Simulation summary

Crystal & Symmetry & Functional & Result \\
\hline
Mg₂Ag₉Al₄ & #164 & r2SCAN & nearest neighbours (Ag–Al) 2.68 Å; nearest neighbours (Ag–Ag) 2.73 Å; nearest neighbours (Mg–Ag) 2.76 Å \\
Hf₂Cu₄ZnAl & #164 & r2SCAN & nearest neighbours (Cu–Zn) 2.50 Å; nearest neighbours (Cu–Al) 2.51 Å; nearest neighbours (Hf–Cu) 2.63 Å \\
Hf4MoAu3 & P4/mmm & r2SCAN & nearest neighbours (Hf–Mo) 2.83 Å; nearest neighbours (Hf–Au) 2.95 Å \\
Ba₂ZnInN & #11 & r2SCAN+rVV10 & nearest neighbours (Zn–N) 1.92 Å; nearest neighbours (Ba–N) 2.67 Å; nearest neighbours (Zn–In) 2.74 Å \\
C₁₂H₁₂AgNO₃S & #4 & r2SCAN+rVV10 & nearest neighbours (C–H) 1.08 Å; nearest neighbours (C–N) 1.34 Å; nearest neighbours (C–C) 1.39 Å; nearest neighbours (O–S) 1.46 Å; nearest neighbours (Ag–N) 2.21 Å \\
C₃H₁₂N₁₂O₂ & #2 & r2SCAN+rVV10 & nearest neighbours (H–N) 1.02 Å; nearest neighbours (C–H) 1.09 Å; nearest neighbours (O–N) 1.25 Å; nearest neighbours (N–N) 1.30 Å; nearest neighbours (C–N) 1.33 Å \\
KCuAsCl6 & C2 & r2SCAN+rVV10 & nearest neighbours (Cu–Cl) 2.26 Å; nearest neighbours (As–Cl) 2.31 Å; nearest neighbours (K–Cl) 3.03 Å \\
K₃Ac₂PuO₆ & #12 & r2SCAN & nearest neighbours (Pu–O) 2.40 Å; nearest neighbours (Ac–O) 2.53 Å; nearest neighbours (K–O) 2.81 Å \\
LiSbOS & #29 & r2SCAN+rVV10 & nearest neighbours (Sb–O) 1.92 Å; nearest neighbours (Li–O) 1.93 Å; nearest neighbours (Sb–S) 2.49 Å \\
KTl₂OsCl₈ & #10 & r2SCAN+rVV10 & nearest neighbours (Os–Cl) 2.29 Å; nearest neighbours (Tl–Cl) 2.88 Å; nearest neighbours (K–Cl) 3.20 Å \\
NaPtAlO4 & Imma & r2SCAN & nearest neighbours (Al–O) 1.92 Å; nearest neighbours (Pt–O) 2.04 Å; nearest neighbours (Na–O) 2.15 Å \\
YNiSn₃ & #107 & r2SCAN & nearest neighbours (Ni–Sn) 2.45 Å; nearest neighbours (Y–Ni) 3.20 Å \\
AgCuVO₄ & #82 & r2SCAN & nearest neighbours (V–O) 1.72 Å; nearest neighbours (Cu–O) 1.92 Å; nearest neighbours (Ag–O) 2.35 Å \\
C₁₇H₁₃ClCuN₄O₄ & #2 & r2SCAN+rVV10 & nearest neighbours (N–H) 1.03 Å; nearest neighbours (C–H) 1.08 Å; nearest neighbours (O–N) 1.23 Å; nearest neighbours (C–O) 1.26 Å; nearest neighbours (C–N) 1.34 Å; nearest neighbours (C–C) 1.37 Å \\
Na₂Pd₃Si & #166 & r2SCAN & nearest neighbours (Pd–Si) 2.48 Å; nearest neighbours (Na–Na) 2.76 Å \\
NaAuTe2 & P21/c & r2SCAN+rVV10 & nearest neighbours (Au–Te) 2.65 Å; nearest neighbours (Na–Te) 3.14 Å \\
CsCo₂PdCl₈ & #148 & r2SCAN+U+rVV10 & nearest neighbours (Co–Cl) 2.20 Å; nearest neighbours (Pd–Cl) 2.42 Å; nearest neighbours (Cs–Cl) 3.59 Å \\
Sr₂TlN & #63 & r2SCAN+rVV10 & nearest neighbours (Sr–N) 2.52 Å; nearest neighbours (Tl–Tl) 3.13 Å \\
NaBeVS₃ & #63 & r2SCAN & nearest neighbours (Be–S) 2.09 Å; nearest neighbours (V–S) 2.43 Å; nearest neighbours (Na–S) 2.88 Å \\
MnF₄ & #15 & r2SCAN+U+rVV10 & nearest neighbours (Mn–F) 1.70 Å \\
Fr2CuCl5 & I4mm & r2SCAN+rVV10 & nearest neighbours (Cu–Cl) 2.21 Å; nearest neighbours (Fr–Cl) 3.59 Å \\
Ra2Sn & Fm-3m & r2SCAN & nearest neighbours (Ra–Sn) 3.75 Å \\
CaNi₂Zn₁₀ & #69 & r2SCAN & nearest neighbours (Ni–Zn) 2.47 Å; nearest neighbours (Zn–Zn) 2.50 Å; nearest neighbours (Ca–Zn) 3.02 Å \\
SrAu₂ZnSn & #119 & r2SCAN & nearest neighbours (Au–Sn) 2.72 Å; nearest neighbours (Au–Zn) 2.72 Å; nearest neighbours (Sr–Au) 3.42 Å \\